DFT results

Crystal  Symmetry  Method  Formation enthalpy [eV per atom]
Ni6CuZn  P-6m2  DFT-r2SCAN  -0.01